With r2SCAN on PBEsol geometries, we obtain for randomly distributed substitutional Zr on Ta sites in Ta (Im-3m) (12.0 for every 100 atomic sites of the perfect crystal) a rough share of the projected density of states at the Fermi level (on Ta) of 91 % and a rough share of the projected density of states at the Fermi level (on Zr) of 9 %.
With r2SCAN on PBEsol geometries, we obtain for randomly distributed substitutional Ag on Ti sites in TiSi2 (Fddd) (c = 2.9/100 per lattice site, or 9% relative to Ti sites only) a rough share of the projected density of states at the Fermi level (on Ti) of 77 %, a rough share of the projected density of states at the Fermi level (on Si) of 20 % and a rough share of the projected density of states at the Fermi level (on Ag) of 3 %.
With r2SCAN on PBEsol geometries, we obtain for randomly distributed substitutional Ga on Rh sites in Rh (Fm-3m) (2.9 for every 100 atomic sites of the perfect crystal) a rough share of the projected density of states at the Fermi level (on Rh) of 100 % and a rough share of the projected density of states at the Fermi level (on Ga) of 0.0 %.
With r2SCAN on PBEsol geometries, we obtain for randomly distributed substitutional Cu on Al sites in Al3Sc (Pm-3m) (c = 2.9/100 per lattice site, or 4% relative to Al sites only) a rough share of the projected density of states at the Fermi level (on Sc) of 70 %, a rough share of the projected density of states at the Fermi level (on Al) of 26 % and a rough share of the projected density of states at the Fermi level (on Cu) of 4 %.
Calculations on randomly placed Re atoms on Ru sites in Ru (P63/mmc) (6.2 per 100 lattice sites) with r2SCAN on PBEsol geometries yield a rough share of the projected density of states at the Fermi level (on Ru) of 96 % and a rough share of the projected density of states at the Fermi level (on Re) of 5 %.
Calculations on randomly placed Ru atoms on W sites in W (Im-3m) (3.0 per 100 lattice sites) with r2SCAN on PBEsol geometries yield a rough share of the projected density of states at the Fermi level (on W) of 91 % and a rough share of the projected density of states at the Fermi level (on Ru) of 10 %.
Calculations on randomly distributed substitutional Cl on Zr sites in Al3Zr (I4/mmm) (D023 phase, concentration of 23% on the Zr sublattice, or 5.8 per 100 total lattice sites) with r2SCAN on PBEsol geometries (remark: many defects may have changed form on relaxing) yield a rough share of the projected density of states at the Fermi level (on Zr) of 61 %, a rough share of the projected density of states at the Fermi level (on Al) of 35 % and a rough share of the projected density of states at the Fermi level (on Cl) of 4 %.
With r2SCAN on PBEsol geometries, we obtain for randomly distributed substitutional Ir on Ni sites in NiSi (Pnma) (c = 12.0/100 per lattice site, or 24% relative to Ni sites only) a rough share of the projected density of states at the Fermi level (on Ni) of 65 %, a rough share of the projected density of states at the Fermi level (on Si) of 17 % and a rough share of the projected density of states at the Fermi level (on Ir) of 18 %.